DFT results

Compound & Symmetry & System & Theory & Remark & γ$_{surf}$ [J m-2] \\
\hline
ScGeTe & P4/nmm & (1 0 0) face, 17.2 Å film & AM05 & doubtful: it includes the strain energy of another functional's geometry & 1.05 \\
InGaB$_2$As$_4$ & P1 & (0 1 0) face, 3.7 Å film & SevenNet-0 (machine-learned potential) & - & 0.34 \\
YTaO$_4$ (yttrium orthotantalate) & Pmn2$_1$ & (1 0 0) face, 10.6 Å film & SevenNet-l3i5 (machine-learned potential) & doubtful: the cells may differ in a second way, such as a distortion that only some of them made, so their differences needn't come from the stated change & 0.66 \\
AgPb$_2$ClBr$_4$ & C2/m & (1 0 0) face, 5.9 Å film & PBEsol & - & 0.29 \\
K$_2$AuAgO$_4$ & Amm2 & (0 1 0) face, 4.3 Å film & LDA & doubtful: it includes the strain energy of another functional's geometry & 0.27 \\
CuInS$_2$ (copper indium disulfide) & Pnma & (1 1 0) face, 9.2 Å film & HSE06 & - & 0.24 \\
YTaN$_2$O & Pmc2$_1$ & (1 1 0) face, 12.5 Å film & HSE06 & - & 1.43 \\
MgScGa & F$\bar{4}$3m & (1 1 0) face, 9.0 Å film & MACE-MPA-0 (machine-learned potential) & - & 1.01 \\
ordered InTe$_{0.5}$S$_{0.5}$ & Pmn2$_1$ & (1 1 0) face, 9.4 Å film & PBEsol & - & 0.25 \\
Hf$_2$Pt$_2$GaBi & I$\bar{4}$2d & (1 1 0) face, 8.9 Å film & LDA & doubtful: it includes the strain energy of another functional's geometry & 1.81 \\
Pt$_2$AuAg$_8$ & C2/m & (0 0 1) face, 18.3 Å film & PET-OMAD-S (machine-learned potential) & - & 1.57 \\
half-Heusler ScNiBi & - & (1 1 0) face, 8.7 Å film & LDA & doubtful: it includes the strain energy of another functional's geometry & 1.45 \\
BeHgS2 & Pmn21 & (010) surface, 22.9 Å film & TM & doubtful: it includes the strain energy of another functional's geometry & 0.35 \\
CoGaGe & F-43m & (110) surface, 9.8 Å film & HSE06 & doubtful: it includes the strain energy of another functional's geometry & 1.34 \\
Ni$_2$AuCu$_8$ & C2/m & (0 0 1) face, 5.5 Å film & EAM (force field) & - & 1.84 \\
RhCo$_2$Ni$_2$Al$_5$ & P4/mmm & (1 1 0) face, 4.0 Å film & PBEsol+SOC & doubtful: it includes the strain energy of another functional's geometry & 2.20 \\